With r2SCAN, we obtain for Ni4 Pt3 in No. 71 (ferromagnetic (010) planes stacked antiferromagnetically) a cell volume per atom of 12.9 Å^3/atom.
Calculations on Ag2 Ge1 Si1 Te4 in No. 42 (-2% uniaxial strain parallel to [001]) with PBEsol yield a near-Fermi-level density of states (DOS, window half-width ≈ 0.2 eV) of 0.066 states/eV per atom, an elastic strain energy of 0.834 meV atom⁻¹ and a uniaxial stress (+ tensile, − compressive) of -0.415 GPa.
Calculations on Hg1 Mg2 Se4 Zn1 in No. 160 with r2SCAN yield a computed minimum direct band gap of 1.020 eV.
Calculations on Cu6 Lu1 O8 in No. 225 with HSE06 yield a near-Fermi-level density of states (DOS, window half-width ≈ 0.4 eV) of 0.333 states/eV per atom.
Calculations on Mo1 Ta1 W5 in No. 42 with MACE-MPA-0 (machine-learned potential) yield a cell volume per atom of 16.3 Å^3/atom.
Calculations on C<sub>4</sub>H<sub>9</sub>PO<sub>4</sub>Se in No. 7 with LDA yield a directionally averaged hole effective mass (harmonic mean) of 1.502 mₑ.
With r²SCAN+D3(BJ)-ATM, we obtain for XeCl4 in I4/m (at 4 GPa) a cell volume per atom of 27.3 Å^3/atom.
Calculations on C4 Nb6 Ta1 W1 in No. 156 with PET-OMAD-S (machine-learned potential) yield a VRH shear modulus G of 71.89 GPa, an E<sub>VRH</sub> of 193.1 GPa, an elastic constant C<sub>11</sub> of 372.2 GPa, an elastic constant C<sub>12</sub> of 111.8 GPa, an elastic constant C<sub>13</sub> of 131.3 GPa and an elastic constant C<sub>33</sub> of 352.9 GPa.
With WC, we obtain for Al1 Cr1 Hf1 Ru1 in No. 216 (+0.8% equibiaxial strain in (111)) (remark: doubtful: the k-mesh, or the interpolation on it, may be too coarse) a magnetization M of 0.75 Bohr magnetons per atom.
With PBEsol+DMFT, we obtain for Au1 Cr1 N1 Ni2 in No. 123 (remark: not the ground state) a computed band-gap energy of 0.00 eV.
Calculations on Mn1 Pt1 Zn2 in No. 139 (P = 3 GPa) with HSE06 yield a computed band-gap energy of 0.00 eV.
With optB86b-vdW, we obtain for Os1 Se4 in No. 12 a near-Fermi-level density of states (DOS, window half-width ≈ 0.2 eV) of 0.327 states/eV per atom.
Calculations on Mo5 Sn1 in No. 65 with r2SCAN yield a heat of formation of 0.17 eV per atom.
Calculations on Cd2 S1 Se2 Zn1 in No. 36 with r²SCAN+rVV10 (remark: doubtful: it includes the strain energy of another functional's geometry) yield a heat of formation of -0.79 eV per atom.
Calculations on Ag15 Cl3 P4 S16 in No. 220 (-3% equibiaxial strain in (110)) with r²SCANh (remark: doubtful: the k-points may have missed a band edge, or a crossing of bands) yield a computed band-gap energy of 2.51 eV.
With r2SCAN, we obtain for Ag1 Se2 Y1 in No. 166 (cell parameters taken from ScAgSe<sub>2</sub>) a mean nearest-neighbor separation of 2.802 Å and an average nearest-neighbor distance at the 6-coordinate Y site of 2.801 Å.
Calculations on Ag1 Ga1 Ni1 Ti1 in No. 216 with PBEsol yield a cell volume per atom of 14.2 Å^3/atom.
Calculations on Br1 Cl5 Cs2 V1 in No. 107 with vdW-DF2 (remark: doubtful: the average over energy may be far from the value at the Fermi level itself, and can even change the other way) yield a near-Fermi-level density of states (DOS, window half-width ≈ 0.2 eV) of 0.810 states/eV per atom.
With PBEsol, we obtain for Hf2 O7 Ti2 in No. 12 (cell parameters taken from Lu<sub>2</sub>Hf<sub>2</sub>O<sub>7</sub>) a near-Fermi-level density of states (DOS, window half-width ≈ 0.4 eV) of 0.488 states/eV per atom, a spin polarization near the Fermi level of 95.33 % and a highest spin magnetic moment among all atomic sites of 0.883 μB.
With PBEsol, we obtain for La1 Na1 O6 Si2 in No. 123 a VRH shear modulus G of 138.6 GPa, an E<sub>VRH</sub> of 345.6 GPa, an elastic constant C<sub>11</sub> of 368.3 GPa, an elastic constant C<sub>12</sub> of 159.6 GPa and an elastic constant C<sub>13</sub> of 174.7 GPa.
Calculations on Al1 Co1 Cu1 in No. 216 with EAM (force field) (remark: without LO-TO splitting) yield a highest optical phonon frequency at Γ of 265 cm^-1.
Calculations on Al1 O3 Ti1 in No. 148 (+1% equibiaxial strain in (0001)) with HSE06 yield a highest spin magnetic moment among all atomic sites of 0.862 μB.
Calculations on Cu1 Ga1 Ni2 in No. 123 with PBEsol (remark: without LO-TO splitting) yield a highest optical phonon frequency at Γ of 278 cm^-1.
With PBEsol, we obtain for HfAgZn6 in P4/mmm a near-Fermi-level density of states (DOS, window half-width ≈ 0.2 eV) of 0.298 states/eV per atom.
With EAM (force field), we obtain for Al10 Co3 Ni1 Ti2 in No. 38 (-0.8% uniaxial strain parallel to [010]) (remark: doubtful: it relaxed to a cell whose proportions differ from the given one's by over 8%) an elastic strain energy of 0.322 meV atom⁻¹ and a uniaxial stress (+ tensile, − compressive) of -0.868 GPa.
Calculations on Hg1 Mg4 Pb1 Se4 Te2 in No. 8 (-3% equibiaxial strain in (010)) with HSE06 yield a computed minimum direct band gap of 2.153 eV, an elastic strain energy of 6.670 meV atom⁻¹ and a mean in-plane stress (negative in compression) of -1.093 GPa.
Calculations on AmCl2 in P21/c with PBEsol yield a magnetization M of 2.33 Bohr magnetons per atom.
With LDA, we obtain for Ni5 Pd1 in No. 123 a magnetization M of 0.53 Bohr magnetons per atom.
With HSE06, we obtain for Sn5SSe3Te in I4mm (+2% uniaxial strain along [001], other dimensions held) a mean nearest-neighbor separation of 2.826 Å, a min. Te–1NN distance of 3.062 Å and a d<sub>max</sub> from Te to its first coordination shell of 3.455 Å.
Calculations on Au3 Na1 S2 Se2 Zr1 in No. 35 with TASK yield a strong-absorption edge at α = 10 × 10⁴ cm⁻¹ of 2.447 eV, a R at 589 nm of 24.05 %, a refractive index n (λ = 589 nm) of 2.911, an optical extinction coefficient at a wavelength of 589 nm of 0.191, a refractive index n (λ = 193 nm) of 2.019 and an optical extinction coefficient at a wavelength of 193 nm of 1.071.
Calculations on Hf1 O6 Si2 in No. 21 with mBJ (remark: doubtful) yield a directionally averaged hole effective mass (harmonic mean) of 3.247 mₑ.
With PET-MAD-S 1.6 (machine-learned potential), we obtain for Hg1 Mg1 Pd2 Sr1 in No. 119 a lowest zone-center optical phonon frequency (negative if imaginary) of 76.17 cm^-1.